| compound | space group | case | method | remark | hole mass (harmonic mean over directions) [m_e] |
|---|---|---|---|---|---|
| ordered Ge<sub>1.5</sub>Si<sub>1.5</sub>N<sub>4</sub> | Pm | -1.5% biaxial strain in the (100) plane, other dimensions held | DFT (LDA) | - | 1.528 |
| RbSrInP<sub>2</sub> | P-4m2 | - | DFT-PBE | doubtful | 5.834 |